compound & symmetry & case & theory & relative change in the (0001) interplanar spacing [%] \\
\hline
HfNiGa & No. 189 & +1.5% biaxial strain in the (0001) plane & DFT-r2SCAN & -1.482 \\
Sc3VRu4 & No. 166 & +0.75% biaxial strain in the (0001) plane & DFT-r2SCAN & -0.740 \\
Co6NiTa2V2 & No. 156 & -3% biaxial strain in the (0001) plane & DFT-r2SCAN & 2.473 \\
PbZn7O8 & No. 156 & +4.5% biaxial strain in the (0001) plane & DFT-r2SCAN & -4.170 \\
Ti3Si4C7 & R3m & +1.6% biaxial strain in the (0001) plane & DFT-r2SCAN & -0.698 \\
Hg5SSeTe3 & No. 160 & -0.8% biaxial strain in the (0001) plane & DFT-r2SCAN & 0.680 \\
Ge6SiC & No. 156 & -3.6% biaxial strain in the (0001) plane & DFT-r2SCAN & 1.298 \\
GeSb6S10 & No. 166 & -1.5% biaxial strain in the (0001) plane & r²SCAN+rVV10 & 1.367 \\
Sc6SeTe8 & No. 156 & +2% biaxial strain in the (0001) plane & r²SCAN+rVV10 & -1.274 \\
TaNbVN3 & P3m1 & +1% biaxial strain in the (0001) plane & DFT-r2SCAN & -0.319 \\
ZnGaAsS & R3m & -0.8% biaxial strain in the (0001) plane & DFT-HSE06 & 0.402 \\
Ta3ReS8 & No. 187 & +4.5% biaxial strain in the (0001) plane & r²SCAN+D3(BJ) & -0.976 \\
Sn2GeSeTe2 & No. 156 & -3% biaxial strain in the (0001) plane & DFT-r2SCAN & 4.618 \\
Hf6PtSn & No. 147 & +4.5% biaxial strain in the (0001) plane & DFT-r2SCAN & -3.611 \\
Sr2Cu2Al & R-3m & -1.2% biaxial strain in the (0001) plane & DFT-r2SCAN & 0.000 \\
CoPtCu5 & R3m & +2.4% biaxial strain in the (0001) plane & DFT-r2SCAN & -1.784 \\
Ta2NbN3 & No. 174 & +0.75% biaxial strain in the (0001) plane & DFT-r2SCAN & -0.368 \\
Zr6IrSb2 & No. 189 & -2.4% biaxial strain in the (0001) plane & DFT-r2SCAN & 2.542 \\
HfNb2Si2C5 & No. 160 & -3% biaxial strain in the (0001) plane & DFT-r2SCAN & 1.956 \\
Ni2CuIn2 & No. 164 & -3% biaxial strain in the (0001) plane & DFT-r2SCAN & 3.143 \\
In4Al2NAs5 & No. 156 & -2% biaxial strain in the (0001) plane & DFT-r2SCAN & 1.078 \\
CaLaPt2Ni6B2 & P6/mmm & +2% biaxial strain in the (0001) plane & DFT-r2SCAN & -1.270 \\
InAlO3 & R3c & -1.5% biaxial strain in the (0001) plane & DFT-r2SCAN & 1.074 \\
TiCo2IrSi5 & P3m1 & +0.5% biaxial strain in the (0001) plane & DFT-r2SCAN & -0.470 \\
hexagonal Mn5Ge3 & P63/mcm & -1.2% biaxial strain in the (0001) plane & DFT-PBEsol & 0.435 \\
ZrTi2Pt3Si3 & No. 156 & +2% biaxial strain in the (0001) plane & DFT-HSE06 & -1.442 \\
wurtzite germanium carbide & - & -1.5% biaxial strain in the (0001) plane & DFT-PBEsol & 0.324 \\
Hf2NbMo3 & No. 166 & +2% biaxial strain in the (0001) plane & DFT-r2SCAN & -1.813 \\
Hf2Ti2NbN5 & No. 166 & +2.4% biaxial strain in the (0001) plane & DFT-r2SCAN & -1.851 \\
ordered ZrSe1.6Te0.4 & No. 156 & -1% biaxial strain in the (0001) plane & r²SCAN+rVV10 & 0.491 \\
SrCa2Cu9 & No. 166 & -3% biaxial strain in the (0001) plane & DFT-r2SCAN & 2.924 \\
La5Y3Sb8 & No. 166 & +1.5% biaxial strain in the (0001) plane & DFT-r2SCAN & -1.363 \\